DFT results

Compound; Space group; Case; Functional; Remark; Result
Hf₂MoO₆; P-1; temperature: 300; Boltzmann equation in the hybrid HSE06; -; "average fractional linewidth Γ/ω at room temperature from the HSE06 phonon BTE 1.34 %; proportion of lattice thermal conductivity due to interband phonon tunnelling at room temperature (Boltzmann transport, HSE06) 1.78 %"
GaGe2Sb; I-42d; temperature: 300; Boltzmann equation in the hybrid HSE06; -; average fractional linewidth Γ/ω at room temperature from the HSE06 phonon BTE 0.53 %
ZrVF₆; Fm-3m; temperature: 300; Boltzmann equation in the hybrid HSE06; -; "average fractional linewidth Γ/ω at room temperature from the HSE06 phonon BTE 4.40 %; proportion of lattice thermal conductivity due to interband phonon tunnelling at room temperature (Boltzmann transport, HSE06) 12.00 %"
defect chalcopyrite MnGa₂S₄; -; temperature: 300; Boltzmann equation in the hybrid HSE06; -; "average fractional linewidth Γ/ω at room temperature from the HSE06 phonon BTE 0.95 %; proportion of lattice thermal conductivity due to interband phonon tunnelling at room temperature (Boltzmann transport, HSE06) 0.58 %"
LiAsTeO6; P-31c; temperature: 300; Boltzmann equation in the hybrid HSE06; -; average fractional linewidth Γ/ω at room temperature from the HSE06 phonon BTE 15.98 %
C₆N₁₆; P6₃/m; -; Boltzmann equation in the hybrid HSE06+D3; relaxed again to a c axis 8% shorter than its try's; average fractional linewidth Γ/ω at room temperature from the HSE06 phonon BTE 29.99 %
SrLaZnRuO₆; P2₁; temperature: 300; Boltzmann equation in the hybrid HSE06; -; "average fractional linewidth Γ/ω at room temperature from the HSE06 phonon BTE 3.28 %; proportion of lattice thermal conductivity due to interband phonon tunnelling at room temperature (Boltzmann transport, HSE06) 16.08 %"
CsK₂Ho(PO₄)₂; P-3m1; -; Boltzmann equation in the hybrid HSE06; -; average fractional linewidth Γ/ω at room temperature from the HSE06 phonon BTE 16.18 %
TlCoF₅; C2/c; temperature: 300; Boltzmann equation in the hybrid HSE06; -; average fractional linewidth Γ/ω at room temperature from the HSE06 phonon BTE 9.48 %
HfAsTe; Immm; temperature: 300; Boltzmann equation in the hybrid HSE06; -; "average fractional linewidth Γ/ω at room temperature from the HSE06 phonon BTE 0.30 %; proportion of lattice thermal conductivity due to interband phonon tunnelling at room temperature (Boltzmann transport, HSE06) 0.53 %"
Cu₂CoSiO₅; C2/m; temperature: 300; Boltzmann equation in the hybrid HSE06; -; "average fractional linewidth Γ/ω at room temperature from the HSE06 phonon BTE 4.87 %; proportion of lattice thermal conductivity due to interband phonon tunnelling at room temperature (Boltzmann transport, HSE06) 17.15 %"
TaVO₄; I4₁md; -; Boltzmann equation in the hybrid HSE06; -; average fractional linewidth Γ/ω at room temperature from the HSE06 phonon BTE 1.64 %